DFT results

When an H atom (neighbours In at 1.78 Å (which has 4 O), Zn at 1.88 Å (4 O); nearest O at 2.44 and 2.65 Å) at an O vacancy holding one H (charge 0; as H on metal; the missing O was bonded to 2 In and 2 Zn; nearest metals In at 2.0 Å, Zn at 2.2 Å, Zn at 2.2 Å, In at 2.2 Å and Ga at 2.7 Å) in low-density amorphous InGaZnO4 (5.24 g/cm³) is calculated with DFT (r2SCAN) (remark: not checked against measurements; a learned potential made the glass; it may ionize in a larger cell; this form is never the stable one in HSE06), the isotropic hyperfine coupling a_iso(¹H) is 23.6 MHz, the principal value of A(¹H) with the smallest magnitude is 20.6 MHz, the principal hyperfine parameter Aii of ¹H (second largest in magnitude) is 21.4 MHz and the largest-magnitude principal value of the ¹H hyperfine tensor is 28.7 MHz.